First-principles data

compound & space group & system & functional & remark & result \\
\hline
gaseous NbF4(py) & - & name: tetrafluoro(pyridine)niobium & ωB97M-V//ωB97X-D3(BJ) & not checked against measurements & adiabatic IE 6.83 eV \\
amorphous multicomponent oxide with In, Ga and Zn cations in a mole ratio of 2:3:1 & - & O atom (of a hydroxyl; neighbours Zn at 1.96 Å (which has 4 O), Zn at 2.13 Å (5 O); H at 0.970 Å; 0.97 Å from the defect) at interstitial H (charge -1; as a hydroxyl; nearest metals Zn at 2.3 Å, Zn at 2.4 Å, Ga at 2.5 Å, Ga at 2.6 Å and Zn at 2.7 Å) & HSE06 ΔSCF on r²SCAN geometries & a learned potential made the glass; metals trap two of the electrons, and in HSE06 such forms are almost never as stable as charge +1; without the cell's charged background, about 0.2 eV higher per unit of positive charge & ΔEB(O 1s) with respect to the pristine-film O average 0.26 eV \\
breakdown of CHCN already adsorbed on Hf/N-terminated HfN(100) into CH* and CN* & - & - & rev-vdW-DF2 & the barrier may be too low, as DFT didn't follow the whole path & stretched C–C distance of the dissociating bond in the transition state 2.16 Å; magnitude of the imaginary frequency at the transition state in the rigid-slab approximation 270 1/cm; net atomic Bader charges summed over the adsorbate in the transition state -1.79 e; zero-point energy contribution to the forward activation barrier -0.10 eV \\
α-cristobalite SiO2(101) surface with 4.9 single silanol groups per nm² & - & band of the O-H stretch of weakly hydrogen-bonded OH bonded to Si (the lower in wavenumber of 2 such; 2 modes per cell) at the reacting site after the step O-H* + RuCpEt(CO)2 → O-Ru(C5H5)(CO)2* + C2H6, simulation cell of 1.6 nm² & r²SCAN+rVV10 & such values missed their lab check in r2SCAN+rVV10; the product may have lower forms; rough for a hydrogen-bonded group & anharmonic frequency (Morse estimate) 3555 1/cm \\
HfSiO4 & I41/amd & N on O's site next to Si on Hf's site, charge 0, spin 1/2, about Cs symmetry, nucleus: O with 1 Si at 1.63 Å and 2 Hf at 2.11 to 2.27 Å, 2.92 Å from the atom with the most spin, mean of 2 alike & r²SCAN on HSE06 geometries & in a test radical the isotropic part was over 25% off the all-electron value & isotropic ¹⁷O hyperfine constant A_iso -5.32 MHz; uniaxial hyperfine constant b of the oxygen-17 nucleus (A∥ = a + 2b) -2.94 MHz \\
gas-phase dissociative electron attachment e⁻ + MgPhCl → MgPh⁻ + Cl & - & - & PBE0-D3(BJ)//ωB97X-D3(BJ) & not checked against measurements & thermochemical threshold at 0 K 3.61 eV \\
a-As2Se3 & - & reaction Se-Se + H2 → Se-H + H-Se of one molecule with one Se-Se bond, typical single bond, r = 2.36 Å, attacked Se (1 Se, 1 As), leaving Se (1 Se, 1 As, 97° to the bond) & rev-vdW-DF2 on r²SCAN+rVV10 geometries & not checked against measurements; a learned potential made the glass & pre-reaction complex (PRC) formation energy from the free gas molecule and the empty glass host 0.58 eV \\
hydroxylated hexagonal La2O3(0001), with 10.0 OH per nm² & - & band of the symmetric La-O stretch of OH bonded to Hf and two La (one mode per cell) at the reacting site after the step O-H* + O-HfCl3* → (O)2HfCl2* + HCl (earlier: HfCl4 binds at O-H and loses Cl as HCl), 1.2 nm² cell & r²SCAN+rVV10 & one of several forms of this termination; the product may have lower forms & average length of the stretching bonds 2.489 Å; bond-projected interatomic force constant in Cartesian coordinates 3.2 eV/Å² \\
clean GaP(110) & - & reaction H2S(g) → SH* + H* (dissociative adsorption; SH goes to the Ga atom and H to the P atom) at two bonded surface atoms (bare Ga and bare P), 1.25 nm² cell & transition-state theory on r²SCAN+rVV10 & this method missed its lab check on barriers & base-10 logarithm of the forward reaction rate (s⁻¹ per vacant site) for the gaseous reactant at 1 Torr and 400 °C 2.9; base-10 logarithm of the forward reaction rate (s⁻¹ per vacant site) for the gaseous reactant at 1 Torr and 550 °C 2.9; base-10 logarithm of the forward reaction rate (s⁻¹ per vacant site) for the gaseous reactant at 1 Torr and 700 °C 2.9; log10(k/s⁻¹) from the adsorbed state at 400 °C 6.9; log10(k/s⁻¹) from the adsorbed state at 550 °C 8.0; log10(k/s⁻¹) from the adsorbed state at 700 °C 8.8 \\
the reaction MoO2Br2* → MoOBr2* + O* on Mo(321) precovered with 7.2 CO per nm² & - & 1.11 nm² cell & harmonic transition-state theory on rev-vdW-DF2 & this method missed its lab check on clean surfaces' barriers; the layer rearranges into a higher form than its reference, and a lower one may exist; it may split as it lands; may be too fast, as any rise to the separated fragments isn't counted & log10(k1/s⁻¹), forward step, T = 200 °C 7.0; log10(k1/s⁻¹), forward step, T = 300 °C 8.1; log10(k1/s⁻¹), forward step, T = 400 °C 8.9 \\
one cobalt adatom on a 1×1 commensurate palladium overlayer two atomic layers thick on Ru(0001) & - & - & r²SCAN+rVV10 & the added element's arrangement is assumed & minimum adatom–Pd distance in the ground-state adsorption geometry 2.40 Å; vertical distance above the outermost atom of the clean surface, at the minimum-energy site 1.82 Å; Bader charge in the ground-state adsorption site 0.53 e; unsigned Hirshfeld spin moment of the adatom in its ground-state adsorption site 2.56 μ_B; energy cost of moving from the fcc to the hcp hollow -0.022 eV \\
one Cl atom on free-standing graphene with a single C vacancy whose 3 rim atoms are replaced by N & - & - & r²SCAN+rVV10 & r2SCAN+rVV10 missed the one such barrier measured; bonds of the sheet break open; the atom probably desorbs more easily than it passes & activation energy for crossing the sheet from the site where it lands 5.65 eV \\
bare Au(111) & - & ordered monolayer of the carboxylic acid C12H22O2 (R-COOH → RCOO* + ½ H2, R = undec-10-enyl) & rev-vdW-DF2 & this kind of calculation missed its lab check; without the herringbone reconstruction & most stable coverage by energy per molecule (among 3.92, 4.58 and 5.49) 5.49 molecules/nm² \\
amorphous multicomponent oxide with In, Ga and Zn cations in a mole ratio of 10:1:1 & - & O atom (bonded to 4 In at 2.12 to 2.26 Å), melt-quench model no. 7, without defects & LAK on r²SCAN geometries & such values missed their lab check; a learned potential made the glass & ¹⁷O quadrupolar coupling constant C_Q 1.67 MHz \\
a-Ta2O5 with OH coverage of 4.7 nm⁻² & - & surface Ta atom (bonded to 5 O, and to N of the adsorbate; 3.7 Å below the adsorbate-free surface's top heavy atom) beside intact adsorbed pyridine, coverage 0.79 × 10¹⁴ cm⁻² & r²SCAN ΔSCF on r²SCAN+rVV10 geometries & its lab check passed, but had no case like this; one small patch, and a learned potential made the glass; the surface is metastable, as it has a lower form; its calibration, in a metal, may not carry over; less sure for a transition metal in a compound & BE(Ta 4f7/2) relative to E_vac of the surface prior to adsorption (single-line experimental calibration) 30.80 eV \\
wurtzite gallium(III) nitride & - & W in an interstitial position (W_i), charge +2, spin 1, about Cs symmetry, nucleus: W with 4 N at 1.96 to 2.54 Å and 1 Ga at 2.38 Å, part of the defect and with the most spin & r²SCAN on HSE06 geometries & transition-metal guests' couplings missed their lab check; the orbital term is left out, and may be large; the isotropic part lacks core polarization; in a test radical the isotropic part was over 25% off the all-electron value & axial part b of the tungsten-183 hyperfine interaction (A∥ = a_iso + 2b) 11.7 MHz \\
Si dangling bond (backed by two Si and one Ge) with N in place of the Si near the interface of HfO2/SiO2 on Si0.5Ge0.5(001) strained to Si & - & 0.6 Å below interface 1 on the Si0.5Ge0.5 side, top SiO2/Si0.5Ge0.5(001) interface & TASK & one site in one model; the same calculation in HSE06 missed its lab check & trap energy ET − EV for the 0/-1 transition, with respect to the Si0.5Ge0.5 valence band 0.52 eV; trap energy ET − EV for the -1/-2 transition, with respect to the Si0.5Ge0.5 valence band 0.60 eV \\
gaseous Ru(C2Me2)(CO)4 & - & name: (2-butyne)tetracarbonylruthenium & G0W0@ωB97X-D3(BJ)//ωB97X-D3(BJ) & not checked against measurements & ionisation energy of occupied level 7, counted from the highest, degenerate levels grouped 14.2 eV; ionisation energy of occupied level 8, counted from the highest, degenerate levels grouped 14.5 eV; ionisation energy of occupied level 9, counted from the highest, degenerate levels grouped 14.7 eV; ionisation energy of occupied level 10, counted from the highest, degenerate levels grouped 14.9 eV; ionisation energy of occupied level 11, counted from the highest, degenerate levels grouped 15.1 eV; ionisation energy of occupied level 12, counted from the highest, degenerate levels grouped 15.6 eV \\
gold adatom on magnesium (0001) & - & - & DFT (PBEsol) & the same calculation in r2SCAN+rVV10 missed its lab check on barriers & surface migration energy by the hopping mechanism, easiest direction 0.021 eV; surface exchange barrier 0.459 eV \\
SiH3SiH* dissociation into SiH3* + SiH* on the silicon-terminated (210) surface of HfSi (b < c < a setting) & - & - & RPBE//rev-vdW-DF2 & not checked against measurements; an adsorbate has partly split & energy of reaction with all species adsorbed separately 0.18 eV \\
pre-reactive complex for the protonolysis reaction Ta(CH3O)4(OH) + H2O → Ta(CH3O)3(OH)2 + CH3OH in the gas phase & - & singlet state & PW6B95-D3(BJ)//ωB97X-D3(BJ) & not checked against measurements & enthalpy relative to the separated reactants at 298 K -39.2 kJ/mol \\
amorphous multicomponent oxide with In, Ga and Zn cations in a mole ratio of 1:3:6 & - & Ga atom (neighbours O at 1.80, 1.80 and 1.80 Å; H at 1.68 Å; nearest metal Ga at 3.03 Å; 1.68 Å from the defect) at an O vacancy holding one H (charge +1; as H on metal; the missing O was bonded to 2 Ga and 1 Zn; nearest metals Ga at 1.8 Å, Ga at 1.8 Å, Zn at 2.6 Å, Zn at 3.2 Å and Ga at 3.4 Å) & HSE06 on r²SCAN geometries & such values missed their lab check; a learned potential made the glass & ⁷¹Ga QCC (C_Q) 19.3 MHz; asymmetry parameter η of the electric field gradient tensor 0.24 \\
mono-I-terminated Ge(100)-(2×1) (one I bonded to each dimer atom) & - & etch step (*Ge)2(*GeI)GeI + H(g) → Ge-H-Ge, with the radical bridging the two atoms whose bond has parted (H• breaking the Ge-Ge back bond), cell area 1.28 nm² & rev-vdW-DF2//r²SCAN+rVV10 & not checked against measurements; a structure isn't fully relaxed; its electronic state is in doubt & reaction energy relative to the separated reactants -1.39 eV \\
amorphous multicomponent oxide with In, Ga and Zn cations in a mole ratio of 3:2:1 & - & In atom (bonded to 6 O; to 5 O without the defect; 3.97 Å from the defect) at an O vacancy (charge 0; the missing O was bonded to 1 In and 2 Ga; nearest metals Ga at 1.5 Å, Ga at 1.7 Å, In at 2.7 Å, Ga at 3.3 Å and Zn at 3.6 Å) & HSE06 on r²SCAN geometries & such values missed their lab check, which had only other elements; a learned potential made the glass & ¹¹⁵In C_Q 242 MHz \\
(10-10)-oriented LaCl3 surface & - & reaction La(HCOO)2* + Cl* + HCOOH(g) → La(HCOO)3* + HCl(g) at a top La atom (originally bonded to 8 Cl), cell area 1.96 nm² & HSE06-D3(BJ)//r²SCAN+rVV10 & not checked against measurements & energy change on ligand uptake 0.13 eV \\
amorphous Ga-Zn-O with Ga:Zn = 1:1 & - & Ga atom (bonded to 5 O; 3.96 Å from the defect) at an O vacancy (charge 0; the missing O was bonded to 4 Zn; nearest metals Zn at 1.8 Å, Zn at 1.8 Å, Zn at 1.9 Å, Zn at 3.0 Å and Ga at 3.3 Å) & LAK on r²SCAN geometries & such values missed their lab check; a learned potential made the glass & ⁷¹Ga QCC (C_Q) 25.0 MHz \\
vacancy–substitutional complex V_S–Ni_W in a freestanding 2H-WS2 sheet & - & - & r²SCAN+rVV10 & - & stable charge state at midgap Fermi level 0.00 e \\
the gas-phase protolysis MoO2BrF + HF → MoO2F2 + HBr & - & - & ωB97M-V//ωB97X-D3(BJ) & this method missed its lab check on activation energies & ΔH‡(298 K) relative to separated reactants on the singlet surface 41.3 kJ/mol \\
Sr5Ti4O13 in the Ruddlesden-Popper structure with lanthanum on strontium sites and scandium on titanium sites (1 La and 1 Sc in 2 formula units) & - & most stable ordering found, fully relaxed to zero stress, space group P1, a ≤ b in the undistorted Ruddlesden-Popper cell & PBEsol on r²SCAN+rVV10 geometries & not checked against measurements & mean Born effective charge Z*aa of O -3.03 e; mean oxygen dynamical effective charge along the b axis -3.05 e; mean Z*cc(O) -2.91 e \\
amorphous Ga2O3 & - & Ga atom (bonded to 4 O; to 5 O without the defect; 2.29 Å from the defect) at an O vacancy (charge +2; the missing O was bonded to 4 Ga; nearest metals Ga at 2.1 Å, Ga at 2.2 Å, Ga at 2.3 Å, Ga at 2.5 Å and Ga at 3.4 Å) & DFT (r2SCAN) & such values missed their lab check; a learned potential made the glass & ⁷¹Ga QCC (C_Q) -22.9 MHz; asymmetry parameter η of the electric field gradient tensor 0.41 \\
HfCl4 + PH3 → Hf(PH2)Cl3 + HCl protolysis transition state in the gas phase & - & singlet-state reaction & ωB97X-D3(BJ) & - & modulus of the imaginary frequency ω‡ 542 1/cm; net Hirshfeld charge on the first reactant moiety -0.05 e \\
tetragonal barium titanium oxide & - & substitutional As on the O site (As_O), Wyckoff 1b site, 2-fold coordinated by Ti, mean neighbour distance 2.05 Å & hybrid DFT (HSE06) & the perfect host is probably unstable at 0 K & dNN(As–O) at q = +7 1.76 Å; off-center distance of the As dopant, charge state +7 1.67 Å \\